First-principles data

Compound, Space group, System, Method, Result
chalcopyrite CdGeAs₂, I4̄2d, -0.75% (001) biaxial strain, DFT-LDA, "energy relative to the unstrained cell 0.752 meV/atom; mean in-plane stress, positive in tension -0.666 GPa"
Sn4S7Se, P3m1, "+2.4% biaxial strain in the (0001) plane, other dimensions held", PBE+D3(BJ), "energy relative to the unstrained cell 11.80 meV/atom; mean in-plane stress, positive in tension 3.336 GPa"
hexagonal ordered Sn₀.₅Si₀.₅C, P6₃mc, -1% uniaxial strain parallel to [0001], GGA-PBE, "energy relative to the unstrained cell 1.615 meV/atom; uniaxial stress, positive in tension -3.877 GPa"
rhombohedral TiSi₃O₈, R3m, -3% uniaxial strain parallel to [11̄00], PET-OMat-S (machine-learned potential), "energy relative to the unstrained cell -9.111 meV/atom; uniaxial stress, positive in tension -0.387 GPa"
tetragonal KLaZr₂O₆, I4̄2m, +3% (100) biaxial strain, MACE-MPA-0 (machine-learned potential), "energy relative to the unstrained cell 20.17 meV/atom; mean in-plane stress, positive in tension 7.129 GPa"
tetragonal TiH₂, -, -1% (110) biaxial strain, PET-OMat-S (machine-learned potential), "energy relative to the unstrained cell 0.331 meV/atom; mean in-plane stress, positive in tension -0.824 GPa"
trigonal ordered Si₀.₅Ge₀.₅, P3m1, +2.4% uniaxial strain parallel to [112̄0], DFT-LDA, "energy relative to the unstrained cell 5.653 meV/atom; uniaxial stress, positive in tension 3.618 GPa"
monoclinic Ni₃In₂Sb₂, Cm, -1.5% (010) biaxial strain, PET-OMat-S (machine-learned potential), "energy relative to the unstrained cell 3.693 meV/atom; mean in-plane stress, positive in tension -2.232 GPa"